Computed values

| Formula | Theory | C-Cl bond length in the transition state (breaking bond) [Å] | abs(ν_imag) at the TS, rigid slab [cm^-1] | net Bader charge of the adsorbate at the transition state [e] | Zero-point vibrational energy correction to the forward reaction barrier [eV] |
|---|---|---|---|---|---|
| dissociation of adsorbed CH3Cl into CH3* and Cl* on Al-terminated Ni2Al3(10-11) | rev-vdW-DF2 | 2.24 | 305 | -0.55 | -0.09 |